DFT results

When the band of the bend of OH bonded to Hf and two La (the highest in wavenumber of 4 such; one mode per cell) at the reacting site after the step O-HfCl3* + H2O → O-HfCl2(OH)* + HCl (earlier: HfCl4 binds at O-H and loses Cl as HCl) on hydroxylated (0001) surface of hexagonal La₂O₃ with 10.0 OH groups per square nanometer (cell covering 1.2 square nanometres) is calculated with rev-vdW-DF2 (remark: such values missed their lab check in r2SCAN+rVV10; one of several forms of this termination; the product may have lower forms), the harmonic wavenumber is 818 1/cm.
When P on In's site next to S on P's site in zinc-blende InP [F-43m] (charge +1, C3v symmetry, local vibrational mode: the 2nd highest of 6 found about its light atoms) is calculated with RPBE at r2SCAN's lattice (remark: further local modes may be missing), the harmonic frequency calculated in the 64-atom host supercell with one k-point is 365 1/cm.
When the band of the symmetric N-H stretch of NH2 bonded to Si (2 modes per cell) at the reacting site after the step N-H* + HfCl4 → N-HfCl3* + HCl on α-cristobalite SiO2(101) with 4.9 NH2 per nm² (1.6 nm² cell) is calculated with rev-vdW-DF2 (remark: such values missed their lab check in r2SCAN+rVV10; one of several forms of this termination; the product may have lower forms), the intensity-weighted average harmonic wavenumber is 3374 1/cm.
When the band of the Ru-C stretch of CH bonded to two C and Ru (mixed with the skeletal bend at CH bonded to two C and Ru; one mode per cell) at the reacting site after the step RuCp2 → Ru(C5H5)* + C5H5* on Ir(111), with a quarter layer of O in fcc hollows (2×2) (1.0 nm² cell) is calculated with PBEsol (remark: such values missed their lab check in r2SCAN+rVV10; the product may have lower forms), the harmonic wavenumber is 392 1/cm.
We ran RPBE at r2SCAN's lattice on oxygen substituting for arsenic in AlAs (charge -1, Cs symmetry, local vibrational mode: the 3rd highest of 8, mostly of atoms other than the defect's O, in a phonon gap) (remark: its lab check passed, but had no case like this) and found that its harmonic frequency calculated in the 64-atom host supercell with one k-point is 294 1/cm.
When the band of the symmetric Mo-C stretch of CH3 bonded to three Mo (one mode per cell) at the reacting site after the step InMe3 → InMe2* + Me* on clean Mo(110) (cell covering 1.1 square nanometres) is calculated with rev-vdW-DF2 (remark: such values missed their lab check in r2SCAN+rVV10; the product may have lower forms), the harmonic wavenumber is 401 1/cm.
When the band of the Si-N stretch of NH2 bonded to Si (one mode per cell) at the reacting site before the step N-MoCl4* + NH3 → N-MoCl3(NH2)* + HCl (earlier: MoCl5 binds at N-H and loses Cl as HCl; one surface proton had also moved) on β-Si₃N₄(0001) with NH₂ and NH coverages of 6.0 and 6.0 nm⁻² (cell covering 1.5 square nanometres) is calculated with PBEsol (remark: such values missed their lab check in r2SCAN+rVV10), the harmonic wavenumber is 886 1/cm.
We ran rev-vdW-DF2 on the band of the antisymmetric deformation of GeH3 bonded to Si (mixed with the antisymmetric deformation of GeH3 bonded to Ge; 2 modes per cell) at the reacting site after the step Ge2H6(g) → GeH3* + GeH3* (at two bonded surface atoms (bare Si and bare Ge)) on otherwise H-terminated Si(110) (cell covering 1.3 square nanometres) (remark: the product may have lower forms) and found that its intensity-weighted average harmonic wavenumber is 854 1/cm.
We ran PBEsol on the band of the O-H stretch of weakly hydrogen-bonded OH bonded to two Zn (the lower in wavenumber of 2 such; one mode per cell) at the reacting site before the step O-MoO2Cl* + H2O → O-MoO2(OH)* + HCl (earlier: MoO2Cl2 binds at O-H and loses Cl as HCl) on amorphous InGaZnO4 with 6.9 OH per nm² (1.2 nm² cell) (remark: such values missed their lab check in r2SCAN+rVV10; one small patch, and a learned potential made the glass) and found that its harmonic wavenumber is 3168 1/cm.
We ran r2SCAN on C on Si's site next to interstitial H in 3C-SiC [F-43m] (3C polytype, charge +1, C3v symmetry, local vibrational mode: the 2nd highest of 4, 2-fold degenerate) (remark: may lie within the host's longitudinal optical band) and found that its harmonic wavenumber is 999 1/cm, its harmonic frequency calculated in the 90-atom host supercell with one k-point is 1002 1/cm, its ω_harm (defect H → D) is 992 1/cm and its ω_harm (¹²C → ¹³C at the defect's C) is 987 1/cm.
When aluminum substituting for magnesium adjacent to hydrogen in an interstitial position in MgO (charge 0, Cs symmetry, local vibrational mode: the 4th highest of 4, mainly a stretch of O-Al) is calculated with r2SCAN (remark: its lab check passed, but had no case like this; may lie within the host's longitudinal optical band), the harmonic wavenumber is 737 1/cm and the harmonic wavenumber after ¹⁶O → ¹⁸O isotopic substitution of one oxygen atom 1.79 Å from the defect's aluminum is 727 1/cm.
When the band of the antisymmetric Al-O stretch of O bonded to three Al and Mo (2 modes per cell) at the reacting site after the step MoCl5 → MoCl4* + Cl* on clean alpha-Al₂O₃ (0001) (cell covering 1.4 square nanometres) is calculated with r2SCAN+rVV10 (remark: such values missed their lab check in r2SCAN+rVV10; the product may have lower forms; less sure, as it couples to atoms that were held), the intensity-weighted average harmonic wavenumber is 715 1/cm.
We ran RPBE at r2SCAN's lattice on boron substituting for gallium adjacent to tellurium substituting for arsenic in GaAs (charge +1, C3v symmetry, local vibrational mode: the 2nd highest of 2) and found that its harmonic frequency calculated in the 64-atom host supercell with one k-point is 445 1/cm.
When oxygen substituting for fluorine adjacent to interstitial fluorine in CaF₂ [Fm3̄m] (charge -1, C3v symmetry, local vibrational mode: the highest of 3, shared by the defect's O and F) is calculated with HSE06 at r2SCAN's lattice, the harmonic wavenumber is 463 1/cm.
We ran rev-vdW-DF2 on the band of the symmetric W-C stretch of C bonded to O and three W (one mode per cell) at the reacting site after the step Mo(CO)6 → Mo(CO)5* + CO* on bare W(110) (1.1 nm² cell) (remark: such values missed their lab check in r2SCAN+rVV10; the product may have lower forms) and found that its harmonic wavenumber is 545 1/cm.
We ran HSE06 at r2SCAN's lattice on tantalum substituting for hafnium adjacent to hydrogen in an interstitial position in monoclinic HfO₂ [P2₁/c] (charge -1, C1 symmetry, local vibrational mode: the 3rd highest of 3) and found that its harmonic wavenumber is 999 1/cm.